Simulation summary

| Compound | Space group | Theory | Result |
|---|---|---|---|
| C20H24CoN14O4 | P-1, #2 | r²SCAN+rVV10 | spacing between the uppermost valence band and the next one of like spin 0.10 eV; E_VBM − E_VBM(opposite spin) 0.24 eV |
| Sc3TeSe2 | Immm | r²SCAN | N(EF) with SOC 0.64 per eV per atom |
| PbPu2Ru | P4/mmm, #123 | r²SCAN | lightness (L*) 79; a* value 2; CIE b* 3; C*ab 3 |
| Cl2K2N4O8Pt | P21/c, #14 | r²SCAN + SOC | spin-orbit-induced spin splitting in the valence band 0.00 meV; linear spin-splitting coefficient for holes 0.00 eV Å; spin splitting ΔCB 0.00 meV; coefficient α of the linear-in-k spin splitting in the conduction band 0.00 eV Å |
| Mn4O12P3Rb | Pnnm, #58 | r²SCAN+U | hole effective mass along the c axis 2.2 mₑ; a-axis hole effective mass 22 mₑ |
| Cu4Sn4Tm3 | C2/m, #12 | r²SCAN | N(EF) 0.21 per eV per atom |
| Ba2IrO6Pb | C2/m, #12 | r²SCAN shifted to the HSE06 gap | calculated energy difference ΔE (absorption onset minus band gap) 0.11 eV; direct absorption onset at α = 10 μm⁻¹ 1.29 eV; optical absorption coefficient for vertical transitions at a wavelength of 589 nm 8.9 per μm; ideal solar cell efficiency for a 0.5 μm thick absorber with direct absorption only 27.4 % |
| Ba11P10 | I4/mmm, #139 | r²SCAN+rVV10 | P–P nearest-neighbor distance 2.27 Å; shortest Ba–P bond length 3.05 Å |
| LaCuGa | P-6m2 | r²SCAN | average volume of lanthanum atoms by Bader partitioning 22.9 Å^3; average volume of copper atoms by Bader partitioning 20.1 Å^3; average volume of gallium atoms by Bader partitioning 23.3 Å^3 |
| CoCr3N | Cmcm, #63 | r²SCAN | bulk modulus B0 122 GPa |
| Ba2Pt6SiZn | R-3m, #166 | r²SCAN | Zn quadrupolar coupling constant CQ (absolute value) 30.1 MHz; frequency of the uppermost Zn NQR line 9.03 MHz; zz component of the Si electric-field-gradient tensor in its principal axis system 4.78 ×10²¹ V/m²; asymmetry parameter η of the Si EFG tensor 0.00 |
| NiSn3Y | I4mm, #107 | r²SCAN | wavelength of the dip in reflectivity 480 nm; reflectance at the dip minimum 57 % |
| Ba2FeInO5 | Imma, #74 | r²SCAN+U | C11 195 GPa; C12 61.7 GPa; C13 66.6 GPa; C22 156 GPa; C23 85.9 GPa; C33 196 GPa |
| Au2PbSr2 | Cmmm, #65 | r²SCAN | ρλ along the worst axis 24.4 ×10⁻¹⁶ Ω m² |
| InNi4U | F-43m, #216 | r²SCAN | 6d-projected electron count per U site in the occupied bands 3.4; centre of gravity of the occupied U 6d states with respect to the Fermi energy -3.38 eV; 5f-projected electron count per U site in the occupied bands 2.9; centre of gravity of the occupied U 5f states with respect to the Fermi energy -0.95 eV; 3d-projected electron count per Ni site in the occupied bands 8.8; centre of gravity of the occupied Ni 3d states with respect to the Fermi energy -2.02 eV |
| As4Ni3RhY2 | P-4m2, #115 | r²SCAN | ε″ (interband, 0.5 eV) 48; ε″ (interband, 0.75 eV) 58; ε″ (interband, 1 eV) 33; ε″ (interband, 1.25 eV) 26; ε″ (interband, 1.5 eV) 19; ε″ (interband, 2 eV) 18 |
| GdBi2AuO6 | P2/m | HSE | calculated Eg 2.2 eV |
| F8KTl2 | C2/m, #12 | r²SCAN | avg. Bader charge (K) 0.92 e; avg. Bader charge (Tl) 1.99 e; avg. Bader charge (F) -0.61 e |
| F2H8N2O6P2 | C2/c, #15 | HSE | calculated lowest direct bandgap 7.81 eV; calculated electronic band gap Eg with SOC included 7.72 eV |
| Ag3CuS2 | R-3m, #166 | r²SCAN+rVV10 | shortest Cu–S bond length 2.10 Å; shortest Ag–S bond length 2.34 Å |
| Al2GaZr | I4/mmm, #139 | r²SCAN | calculated Eg 0.0 eV |
| B3CrNi | Cmcm, #63 | r²SCAN | volume dependence of the magnetic moment, ∂ln m/∂ln V 1.84; B 253 GPa |
| ORb6Te2 | P-3m1, #164 | r²SCAN+rVV10 shifted to the HSE06 gap | calculated energy difference ΔE (absorption onset minus band gap) 0.08 eV; direct absorption onset at α = 10 μm⁻¹ 3.38 eV; optical absorption coefficient for vertical transitions at a wavelength of 589 nm 0.00 per μm; ideal solar cell efficiency for a 0.5 μm thick absorber with direct absorption only 9.7 % |
| CaCu2O4Sr | I4/mmm, #139 | r²SCAN shifted to the HSE06 gap | long-wavelength index of refraction 2.47; electronic dielectric constant 6.09; refractive index at 589 nm 2.79; double refraction at long wavelengths 0.766; double refraction for 589 nm light 1.145; direct absorption onset at α = 1 μm⁻¹ 3.08 eV |